DFT (PBEsol) predicts that a Ti₆IrSnO(101) slab (Pmn2₁) has a surface energy of 1.90 J m-2.

As measured, Cu2Se (cubic, Fm-3m) has a band gap of 1.4 eV (indirect). HSE06 with spin-orbit coupling gives Cu₂Se (P4₃2₁2) a theoretical VBM–CBM gap of 1.24 eV.

r2SCAN meta-GGA predicts that a Zr₅Pt₂In₄(210) slab (Pbam) has a surface energy of 1.52 J m-2.

r2SCAN meta-GGA gives the (001) surface of LiBaCu (P4/nmm) a surface energy of 0.25 J m-2.

HSE06, as a correction to r²SCAN+rVV10 gives the (100) surface of Fr2O (Fd-3m) an ionisation energy (IE) of the most stable crystal face calculated with HSE06 of 2.85 eV and an electron affinity (EA) from the HSE06 hybrid functional of 1.11 eV.

r²SCAN+rVV10 gives NbNCl2 (C2/m) a net spin moment of 0.00 μB/atom.

Experiment gives CuBr (F-43m) a band gap of 2.94 eV (cubic, 293 K). HSE06 hybrid DFT predicts that zinc-blende CuBr has a theoretical minimum direct band gap of 2.22 eV.

r²SCAN+rVV10 predicts that Ba8Si2Te7 (P2/c) has a volume per atom of 42.1 A^3/atom.